r2SCAN on r2SCAN+rVV10 geometries gives the reaction P-O + HF → P-F + H-O of one molecule with one P-O bond in borophosphosilicate glass with three B and two P to 14 Si (modelled as Si28B6P4O75) (at one 1.56 Å bond picked as typical, with the attacked P bonded to 4 O, and the leaving O to 1 P and 1 Si at an angle of 151° to the bond) (remark: not checked against measurements; the glass is a bond-switching model) an encounter complex energy relative to the infinitely separated molecule and glass of -0.43 eV. optB88-vdW//r2SCAN+rVV10 gives the reaction Si-H* + SiCl4 → Si-SiCl3* + HCl on H-terminated Si(100)-(2×1), one H per surface dimer atom (1.18 nm² cell) (remark: r2SCAN+rVV10 missed its lab check on barriers; other bonds change too) an activation energy Ea referenced to the adsorbed state of 1.88 eV, an ETS − E(separated reactants) of 1.46 eV and a greatest barrier out of a local minimum on the reaction path of 2.00 eV. LDA predicts that 6.25 cat.% Al + 6.25 cat.% Sc co-doped tetragonal HfO2 (P42/nmc) with compensating O vacancies on 3.12% of O sites (stress-free, one quasi-random Hf28Al2Sc2O62 cell) (remark: the same calculation in r2SCAN+rVV10 missed its lab check; the tetragonal cell is distorted, and is tetragonal only on average) has an εr^S (static, mean) of 27.0, a smallest principal component of the clamped static dielectric tensor of 22.5, an intermediate principal clamped static permittivity ε^S of 26.7 and a largest principal static εr at constant strain of 31.7. r2SCAN predicts that a Zn atom (bonded to 4 O; 3.97 Å from the defect) at an O vacancy (charge +2; the missing O was bonded to 2 In and 2 Zn; nearest metals Zn at 2.1 Å, In at 2.1 Å, In at 2.5 Å, Zn at 2.7 Å and Zn at 3.3 Å) in In-Ga-Zn oxide (amorphous, 1:1:2 metal atomic ratio) (remark: such values missed their lab check; a learned potential made the glass) has a C_Q(⁶⁷Zn) of -18.6 MHz and a quadrupolar asymmetry parameter ηQ of 0.43.